| Formula | Case | Functional | Remark | Result |
|---|---|---|---|---|
| hexagonal gallium nitride | Fe substituting for Ga adjacent to Al substituting for Ga (Fe_Ga–Al_Ga), charge 0, spin 5/2, about C1 symmetry, nucleus: Ga with 4 N at 1.94 to 1.96 Å, 3.17 Å from the atom with the most spin | hybrid DFT (HSE06) | - | quadrupole coupling eQVzz/h of ⁶⁹Ga 3.99 MHz; field-gradient asymmetry η 0.20; net spin on the atom (in its Voronoi cell) 0.008 electrons; net s spin on the atom (in its PAW sphere) 0.002 electrons; net p spin on the atom (in its PAW sphere) 0.004 electrons; net d spin on the atom (in its PAW sphere) 0.003 electrons |
| monoclinic gallium(III) oxide | missing Ga atom adjacent to Hf substituting for Ga (v_Ga–Hf_Ga), charge -1, spin 1/2, on the Ga site with 4 O at a mean 1.84 Å and the Ga site with 4 O at a mean 1.84 Å, about Cs symmetry, nucleus: Ga with 4 O at 1.83 to 1.86 Å, 3.27 Å from the atom with the most spin, mean of 2 alike | DD-PBE0 on HSE06 geometries | this charge is never the stable one | quadrupole coupling eQVzz/h of ⁶⁹Ga 13.7 MHz; net spin on the atom (in its Voronoi cell) -0.001 electrons |